[r2SCAN meta-GGA] BiY₃O₇ (space group Pnma): volume = 14 Å³/atom
[r2SCAN meta-GGA] Cs₃AsO (space group Cm): shear modulus = 6 GPa, Young's modulus = 16 GPa
[r²SCAN+rVV10] MgCd4O5 (space group R-3m): formation energy = -1.6 eV/atom
[HSE06 hybrid DFT] K2SnMo2O8 (space group P1): magnetic moment = 0.0 μB/atom
[r2SCAN meta-GGA] CuPtSi₂ (space group P2₁/m): volume = 14 Å³/atom
[r2SCAN meta-GGA] Ni15Zn12Al2As2 (space group R-3m): energy above competing phases = 34 meV/atom, states at Fermi level = 0.44 per eV per atom
[HSE06 hybrid DFT] Cd₄Mg₃S₇ (space group P6₃): calculated band gap = 3.1 eV
[the study of a defect (r²SCAN, along one configuration coordinate)] MgZnS2 (space group F-43m), P on S's site: room-temperature width of the acceptor's emission band = 0.44 eV, defect's Huang-Rhys factor = 21.7
[r2SCAN meta-GGA] Hg₂Cr₂V₅ (space group I4/mmm): volume = 15 Å³/atom
[evGW0 from r²SCAN] Cd3TeSe2 (space group P3m1): least direct gap by evGW0 = 1.28 eV
[a calculation of effective masses (r²SCAN on HSE06's structure, without spin-orbit coupling)] Sr₃ONF (space group Pnma) (remark: or more): hole mass in the heaviest direction = 50 mₑ
[r2SCAN meta-GGA] V₂NbC₂ (space group R3̄m): magnetic moment = 0.0 μB/atom